Calculated properties

SbAsTeSe2 in R3m
functional: r2SCAN+rVV10
shear elastic modulus: 23 GPa
Young's modulus: 58 GPa

Ag2MgGeS4 in P-42m, no. 111
functional: r2SCAN meta-GGA
shear elastic modulus: 18 GPa
Young's modulus: 48 GPa

D03 Mn3Si
functional: r2SCAN meta-GGA
shear elastic modulus: 83 GPa
Young's modulus: 217 GPa

half-Heusler NbCoSb
functional: r2SCAN meta-GGA
shear elastic modulus: 59 GPa
Young's modulus: 157 GPa

β-NaFeO2
functional: r2SCAN+U
shear elastic modulus: 29 GPa
Young's modulus: 77 GPa

FeGa4Al in I4/mcm, no. 140
functional: r2SCAN meta-GGA
shear elastic modulus: 51 GPa
Young's modulus: 129 GPa

AgAl3As2Te2 in P-4m2, no. 115
functional: r2SCAN meta-GGA
shear elastic modulus: 26 GPa
Young's modulus: 67.4 GPa

osarsite (OsAsS)
functional: r2SCAN meta-GGA
shear elastic modulus: 129 GPa
Young's modulus: 313 GPa